DFT results

Calculations on SrCaC2O6 in R-3 with MACE-MPA-0 (machine-learned potential) (remark: doubtful: the cell and its end members may not have kept one structure) yield a ΔE_mix vs. R-3c CaCO3 and R-3c SrCO3 of -2.168 meV/atom.